When Cu on Hf's site in monoclinic HfO2 (P21/c) (net spin 1 μB at charge 0 and 2 μB at charge -1, in a metastable form at charge -1) is calculated with HSE06 (remark: the same atoms are lower as another defect; the host also self-traps holes; such energies were too low in their lab check), the vertical transition energy for radiative hole capture, initial charge state -1 is 0.16 eV and the Franck-Condon photoionization energy for hole release from charge 0 is 2.40 eV.
We ran DD-r2SCAN on a W interstitial in 4H-SiC (#186) (net magnetization 0 μB (q = +4), 1 μB (q = +3)) (remark: an unsure charge correction; such values missed their lab check) and found that its E<sub>em</sub>^vert (e⁻ capture, initial q = +4) is 2.70 eV and its Franck-Condon photoionization energy for hole release from charge +4 is 0.81 eV.
We ran DD-r2SCAN on a substitutional Ag impurity in diamond cubic Si (#227) (net magnetization 1 μB (q = 0), 2 μB (q = -1)) (remark: the spin is unsure; such values missed their lab check) and found that its E<sub>em</sub>^vert (e⁻ capture, initial q = 0) is 0.37 eV, its vertical absorption energy for exciting an electron from the defect at charge -1 to the conduction band is 0.56 eV, its vertical transition energy for radiative hole capture, initial charge state -1 is 0.58 eV and its Franck-Condon photoionization energy for hole release from charge 0 is 0.78 eV.
When a Mo dopant on an In site in c-In<sub>2</sub>O<sub>3</sub> (In site surrounded by 6 O atoms averaging 2.19 Å away, m<sub>tot</sub>(q = +3) = 0 μB, m<sub>tot</sub>(q = +2) = 1 μB) is calculated with HSE06 (remark: the host also self-traps holes; such energies were too low in their lab check), the vertical transition energy for radiative hole capture, initial charge state +2 is 0.73 eV and the Franck-Condon photoionization energy for hole release from charge +3 is 2.52 eV.
We ran HISS on an O dopant on a P site in ZB InP (net magnetization 0 μB (q = +1), 1 μB (q = 0)) (remark: such values missed their lab check) and found that its E<sub>em</sub>^vert (e⁻ capture, initial q = +1) is 0.19 eV, its vertical absorption energy for exciting an electron from the defect at charge 0 to the conduction band is 0.46 eV, its vertical transition energy for radiative hole capture, initial charge state 0 is 1.27 eV and its Franck-Condon photoionization energy for hole release from charge +1 is 1.53 eV.
When a gallium–oxygen divacancy in indium gallium zinc oxide InGaZnO<sub>4</sub> (#10) (cation-ordered cell, O site with 2 Ga + 2 Zn neighbours and average bond length 1.99 Å, M = 1 μB at charge 0, M = 0 μB at charge -1) is calculated with DD-r2SCAN (remark: such values missed their lab check), the E<sub>em</sub>^vert (e⁻ capture, initial q = 0) is 0.96 eV, the vertical absorption energy for exciting an electron from the defect at charge -1 to the conduction band is 3.36 eV, the vertical transition energy for radiative hole capture, initial charge state -1 is 0.73 eV and the Franck-Condon photoionization energy for hole release from charge 0 is 3.13 eV.
We ran HSE06 on a Bi dopant on a Si site in beta-Si<sub>3</sub>N<sub>4</sub> (#176) (net magnetization 0 μB (q = +1), 1 μB (q = 0)) (remark: one charge is never the lowest (negative U); such energies were too low in their lab check) and found that its E<sub>em</sub>^vert (e⁻ capture, initial q = +1) is 2.70 eV, its vertical absorption energy for exciting an electron from the defect at charge 0 to the conduction band is 4.46 eV, its vertical transition energy for radiative hole capture, initial charge state 0 is 1.30 eV and its Franck-Condon photoionization energy for hole release from charge +1 is 3.06 eV.
When a Se dopant on an O site in alpha-Al<sub>2</sub>O<sub>3</sub> (#167) (net magnetization 1 μB (q = +5), 0 μB (q = +4)) is calculated with DD-r2SCAN (remark: it has rearranged away from the named sites; an unsure charge correction; such values missed their lab check), the E<sub>em</sub>^vert (e⁻ capture, initial q = +5) is 6.70 eV, the vertical absorption energy for exciting an electron from the defect at charge +4 to the conduction band is 9.48 eV, the vertical transition energy for radiative hole capture, initial charge state +4 is 0.67 eV and the Franck-Condon photoionization energy for hole release from charge +5 is 3.45 eV.
We ran DD-r2SCAN on a Ga antisite on the N site in wurtzite GaN (#186) (net magnetization 3 μB (q = +1), 2 μB (q = 0)) (remark: such values missed their lab check) and found that its E<sub>em</sub>^vert (e⁻ capture, initial q = +1) is 0.74 eV, its vertical absorption energy for exciting an electron from the defect at charge 0 to the conduction band is 1.91 eV, its vertical transition energy for radiative hole capture, initial charge state 0 is 1.78 eV and its Franck-Condon photoionization energy for hole release from charge +1 is 2.95 eV.
When interstitial N in β-Ga2O3 (C2/m) (net spin 2 μB at charge +1 and 1 μB at charge 0, in a metastable form at charge +1) is calculated with HSE06 (remark: the host also self-traps holes; such energies were too low in their lab check), the vertical transition energy for radiative hole capture, initial charge state 0 is 0.79 eV and the Franck-Condon photoionization energy for hole release from charge +1 is 3.65 eV.
We ran r2SCAN on a C dopant on an O site in α-quartz SiO<sub>2</sub> (net magnetization 0 μB (q = +2), 1 μB (q = +1)) (remark: one charge is never the lowest (negative U); such energies were too low in their lab check) and found that its E<sub>em</sub>^vert (e⁻ capture, initial q = +2) is 3.77 eV and its Franck-Condon photoionization energy for hole release from charge +2 is 2.84 eV.
When a vacant Hf site in hafnon (HfSiO<sub>4</sub>) (net magnetization 1 μB (q = -1), 0 μB (q = -2)) is calculated with r2SCAN (remark: one charge is never the lowest (negative U); such energies were too low in their lab check), the E<sub>em</sub>^vert (e⁻ capture, initial q = -1) is 4.31 eV and the Franck-Condon photoionization energy for hole release from charge -1 is 1.68 eV.
We ran HISS on a substitutional Be impurity in cubic diamond (C) (net magnetization 1 μB (q = -1), 0 μB (q = -2)) (remark: such values missed their lab check) and found that its E<sub>em</sub>^vert (e⁻ capture, initial q = -1) is 3.01 eV, its vertical absorption energy for exciting an electron from the defect at charge -2 to the conduction band is 3.84 eV, its vertical transition energy for radiative hole capture, initial charge state -2 is 2.18 eV and its Franck-Condon photoionization energy for hole release from charge -1 is 3.01 eV.
We ran HSE06 on Al on Zr's site in monoclinic ZrO2 (P21/c) (net spin 1 μB at charge 0 and 0 μB at charge -1) (remark: the same atoms are lower as another defect; such energies were too low in their lab check) and found that its E<sub>em</sub>^vert (e⁻ capture, initial q = 0) is 2.91 eV.
We ran r2SCAN on a Ni dopant on a Zn site in zinc-blende ZnSe (#216) (net magnetization 2 μB (q = 0), 1 μB (q = -1)) (remark: such energies were too low in their lab check) and found that its E<sub>em</sub>^vert (e⁻ capture, initial q = 0) is 0.17 eV, its vertical absorption energy for exciting an electron from the defect at charge -1 to the conduction band is 0.56 eV, its vertical transition energy for radiative hole capture, initial charge state -1 is 1.32 eV and its Franck-Condon photoionization energy for hole release from charge 0 is 1.70 eV.